A Si atom (in I3Si; bonded to 3 I, and to O of the surface) of reacted SiI4 (split into I3Si (on O) and I (with no bond to the surface)) on amorphous Al₂O₃ surface with OH at an areal density of 7.2 nm⁻² (at a coverage of 0.90/nm²) was studied in r2SCAN+rVV10 (remark: one small patch, and a learned potential made the glass; the surface is metastable, as it has a lower form; other products may be lower), where its shortest bond length Si-I equals 2.41 Å, its longest bond length Si-I equals 2.45 Å, its bond length Si-O (to the surface) equals 1.68 Å and its height above the adsorbate-free surface's top heavy atom equals 0.9 Å.